monoclinic hafnium oxide, Co_Hf center, charge -1, spin 2, about C1 symmetry, nucleus: Hf with 7 O at 2.04 to 2.26 Å, 3.81 Å from the atom with the most spin by HSE06 (remark: hardly checked against measurements for such a metal; the isotropic part lacks core polarization) → A_iso(¹⁷⁷Hf) 6.15 MHz, ¹⁷⁷Hf dipolar HFC A_dip (A∥ = A_iso + 2A_dip) 0.53 MHz